At the r²SCAN level, an O atom (bonded to 2 In and 1 Ga; 2.79 Å from the defect) at interstitial H (charge -1; as H on metal; nearest metals In at 1.8 Å, In at 1.9 Å, Zn at 3.0 Å, In at 3.2 Å and Ga at 3.2 Å) in amorphous In-Ga-Zn-O (In:Ga:Zn = 3:2:1) (remark: not checked against measurements; a learned potential made the glass; usually not the lowest form at this charge; includes a lasting rearrangement of the glass; without the cell's charged background, about 0.2 eV higher per unit of positive charge; with the core hole its sign may differ) shows an initial-state O 1s binding energy relative to the average for oxygen in the defect-free film of -0.01 eV and a ΔE_B(O 1s, initial state) with respect to the same site in the defect-free cell of -0.09 eV.
According to LDA + Landauer transport, the Ru-substituted Σ5 (210)[001] STGB (Al site) of CsCl-type RuAl (with 2.51 solute atoms per square nanometre) (remark: the same calculation in r2SCAN missed its lab check on pure metals' clean boundaries; the functionals differ on the solute's moment; may not be converged; its magnetic state is unsure) has an additional specific resistance due to the solute of 0.14 fΩ m², a RA of 1.83 fΩ m², a mean probability of electron backscattering at the interface of 71.0 % and an area-normalised Landauer conductance, G/A of 0.3888 ×10¹⁵ S/m².
At the HSE06 level, an As vacancy near the Al2O3/In-terminated InAs(001) interface (InAs side of interface 1 (upper cation-terminated (001) face, against Al2O3), 2.0 Å deep, coordinated by 4 In) (remark: one site in one model; a nearby site is lower; a lower state of another sort isn't counted; includes a wider rearrangement of the stack; the defect moves or rebonds away from this site; not converged with the cell's size; a charge may be bound only by the small cell; this method missed its lab check) shows an effective correlation energy U_eff at charge state +1 of 1.08 eV and an effective correlation energy U_eff at charge state 0 of -0.08 eV.
At the LDA level, polar orthorhombic (Pca21) ZrO2 with Er on 6.25% of the cation sites and compensating vacancies on 1.56% of the O sites ((111)-oriented film at -2% epitaxial strain, biaxial, one Zr30Er2O63 special quasirandom structure, uniform switching through the Pbcm phase, oxygen ions passing through the cation planes) (remark: not checked against measurements) shows a polarization reversal barrier of 121.4 meV per formula unit, an energy of the switched state relative to the initial state, with the dopant sites unchanged of 6.7 meV per formula unit and a spontaneous polarization P_s (half the switched charge along c) of 66.7 μC cm⁻².
According to PBEsol ΔSCF on r2SCAN+rVV10 geometries, an Al atom (in C3H8AlO2; bonded to 2 O, and to 2 O of the surface) of the adsorbed product of the step O-AlMe(OiPr)* + H2O → O-Al(OH)(OiPr)* + CH4 (earlier: AlMe2(OiPr) monomer binds at O-H and loses Me as CH4) on hydroxylated m-HfO2(-111) with terminal and bridging OH coverages of 2.3 and 2.3 nm⁻² (areal coverage of 0.76 per square nanometer) (remark: not checked against measurements; the product may have lower forms) has an Al 2p3/2 binding energy shift vs. gaseous dimethylaluminum isopropoxide (reference Al bonded to O and 2 C) of -0.58 eV.
At the r2SCAN ΔSCF level, a Ti atom (bonded to 5 N at 2.02 to 2.21 Å; 2.2 Å from the defect's centre; in the electrode's outer plane) at an O vacancy (2.2 Å into the amorphous Al2O3 from the electrode's outer plane) in a stack of TiN(001)/a-Al2O3/TiN(001) stack (remark: atoms' shifts narrowly missed their lab check; one small model of the interface; the stack has a lower, rebuilt form) shows a Ti 2p3/2 BE (vs. E_F, calibrated to one measured line) of 455.20 eV and a Ti 2p XPS chemical shift from the mean line of the electrode interior in the defect-free stack of 0.02 eV.
At the r²SCAN level, F on C's site next to Si on C's site in 4H-SiC (space group P63mc) (4H polytype, charge -1, on the C site with 4 Si at 1.89 Å) (remark: such values missed their lab check; the frozen core may make Si's shifts 10 to 20% too large) shows an initial-state ΔBE(Si 2p) vs. defect-free crystal (single atom at r = 3.1 Å from defect center) of -0.47 eV and an initial-state ΔBE(Si 2p) vs. defect-free crystal (single atom at r = 3.6 Å from defect center) of -0.77 eV.
According to transition-state theory with Eckart tunneling on PBE0-D3(BJ)//ωB97X-D3(BJ), the protolysis of Pt(MeCp)Me3 with CH3CH2OH in the gas phase, yielding Pt(CH3CH2O)(CH3)3 + MeCpH (MeCpH: 1-methylcyclopentadiene) (remark: the same calculation in ωB97M-V missed its lab check on rates) has a log10 k_HPL at 100 °C (k in cm³/molecule/s) of -28.4, a log10 k_HPL at 200 °C (k in cm³/molecule/s) of -24.5, a log10 k_HPL at 300 °C (k in cm³/molecule/s) of -22.8 and a log10 k_HPL at 400 °C (k in cm³/molecule/s) of -21.7.